calcium niobium nitride CaNbN₂ in R3̄m | r2SCAN | average Bader charge of Ca 1.38 e | average Bader charge of Nb 2.15 e | average Bader charge of N -1.77 e
lanthanum tin selenide LaSnSe in I4/mmm | r2SCAN+rVV10 | average Bader charge of La 1.71 e | average Bader charge of Sn -0.44 e | average Bader charge of Se -1.26 e
Ca-Zn-In compound Ca₃Zn₂In₉ in Immm | r2SCAN | average Bader charge of Ca 1.36 e | average Bader charge of Zn -0.26 e | average Bader charge of In -0.40 e
Sr-Au-Zn compound Sr₃Au₄Zn₄ in Immm | r2SCAN | average Bader charge of Sr 1.43 e | average Bader charge of Au -1.17 e | average Bader charge of Zn 0.10 e
FrRb4Br5 in Immm | r2SCAN+rVV10 | average Bader charge of Fr 0.83 e | average Bader charge of Rb 0.84 e | average Bader charge of Br -0.84 e
TaNb4Pt in P21/m | r2SCAN | average Bader charge of Ta 0.13 e | average Bader charge of Nb 0.33 e | average Bader charge of Pt -1.46 e
C₁₂H₈MoN₂O₄Zn in P2₁/m | r2SCAN+rVV10 | average Bader charge of N -1.35 e | average Bader charge of H 0.10 e | average Bader charge of Zn 1.39 e | average Bader charge of Mo 2.70 e | average Bader charge of C 0.17 e | average Bader charge of O -1.07 e
Sr-Ca-Y-Pt compound SrCa₂YPt in P4/mmm | r2SCAN | average Bader charge of Sr 0.77 e | average Bader charge of Ca 1.20 e | average Bader charge of Y 0.24 e | average Bader charge of Pt -3.41 e
Sr-Rh-In-Ga compound Sr₂Rh₄InGa₃ in P4̄m2 | r2SCAN | average Bader charge of Sr 1.40 e | average Bader charge of Rh -0.95 e | average Bader charge of In 0.37 e | average Bader charge of Ga 0.21 e
Hf₄AuSiC₂ in P6̄m2 | r2SCAN | average Bader charge of Hf 1.76 e | average Bader charge of Au -1.39 e | average Bader charge of Si -1.23 e | average Bader charge of C -2.22 e
BaAuAlSn2 in I4mm | r2SCAN | average Bader charge of Ba 1.27 e | average Bader charge of Au -1.44 e | average Bader charge of Al 0.95 e | average Bader charge of Sn -0.39 e
Zr-Fe-In compound Zr₃Fe₈In in R3m | r2SCAN | average Bader charge of Zr 1.36 e | average Bader charge of Fe -0.50 e | average Bader charge of In -0.05 e
francium potassium telluride FrKTe₂ in P6̄2m | r2SCAN+rVV10 | average Bader charge of Fr 0.74 e | average Bader charge of K 0.82 e | average Bader charge of Te -0.78 e
lanthanum iridium palladium germanide La₂Ir₃PdGe₄ in P4̄m2 | r2SCAN | average Bader charge of La 1.63 e | average Bader charge of Ir -1.19 e | average Bader charge of Pd -0.48 e | average Bader charge of Ge 0.20 e
nickel aluminum arsenide Ni₅AlAs₂ in Immm | r2SCAN | average Bader charge of Ni -0.29 e | average Bader charge of Al 1.75 e | average Bader charge of As -0.14 e
Ra₂TeSe₂ in I4/mmm | r2SCAN+rVV10 | average Bader charge of Ra 1.47 e | average Bader charge of Te -0.57 e | average Bader charge of Se -1.19 e
Rb₃La(PO₄)₂ in P3̄m1 | r2SCAN | average Bader charge of Rb 0.88 e | average Bader charge of La 2.27 e | average Bader charge of P 3.85 e | average Bader charge of O -1.58 e
rubidium sodium copper arsenide Rb₂Na₃CuAs₂ in P6₃/mmc | r2SCAN+rVV10 | average Bader charge of Rb 0.69 e | average Bader charge of Na 0.79 e | average Bader charge of Cu -0.45 e | average Bader charge of As -1.65 e
sodium actinium osmium oxide NaAc₂OsO₆ in P2₁/c | r2SCAN | average Bader charge of Na 0.86 e | average Bader charge of Ac 2.29 e | average Bader charge of Os 2.27 e | average Bader charge of O -1.29 e
Pd-Au-In compound Pd₈Au₂In in C2/m | r2SCAN | average Bader charge of Pd -0.08 e | average Bader charge of Au -0.14 e | average Bader charge of In 0.89 e
TeSeF in P1̄ | r2SCAN+rVV10 | average Bader charge of Te 1.08 e | average Bader charge of Se -0.33 e | average Bader charge of F -0.74 e
hafnium chromium germanide HfCrGe in P6̄2m | r2SCAN | average Bader charge of Hf 1.41 e | average Bader charge of Cr 0.24 e | average Bader charge of Ge -1.65 e
Zr-Ta-Cr compound ZrTaCr in Imma | r2SCAN | average Bader charge of Zr 1.22 e | average Bader charge of Ta -0.70 e | average Bader charge of Cr -0.52 e
Mg₃TiO₂(BO₃)₂ in Pmc2₁ | r2SCAN | average Bader charge of Mg 1.77 e | average Bader charge of Ti 2.33 e | average Bader charge of B 2.42 e | average Bader charge of O -1.56 e
Ti-Pd-Al compound TiPd₃Al₂ in P4/mmm | r2SCAN | average Bader charge of Ti 1.31 e | average Bader charge of Pd -1.68 e | average Bader charge of Al 1.86 e
Y4Ge2SeS in P2/m | r2SCAN | average Bader charge of Y 1.77 e | average Bader charge of Ge -2.04 e | average Bader charge of Se -1.48 e | average Bader charge of S -1.53 e
Cr-Ga compound CrGa₃ in P4₂/mnm | r2SCAN | average Bader charge of Cr 0.14 e | average Bader charge of Ga -0.05 e
Ir4Zn5 in I4/mmm | r2SCAN | average Bader charge of Ir -0.53 e | average Bader charge of Zn 0.42 e
ZnNiP₄O₁₂ in C2/c | r2SCAN+U | average Bader charge of Zn 1.51 e | average Bader charge of Ni 1.46 e | average Bader charge of P 3.89 e | average Bader charge of O -1.54 e
lithium europium arsenide LiEuAs in Pnma | r2SCAN | average Bader charge of Li 0.85 e | average Bader charge of Eu 1.27 e | average Bader charge of As -2.12 e
sodium thallium cerium sulfide Na₄TlCe₃S₈ in R3̄m | r2SCAN | average Bader charge of Na 0.87 e | average Bader charge of Tl 0.81 e | average Bader charge of Ce 1.93 e | average Bader charge of S -1.26 e
Nb2PdGa in P4/mmm | r2SCAN | average Bader charge of Nb 0.68 e | average Bader charge of Pd -1.05 e | average Bader charge of Ga -0.30 e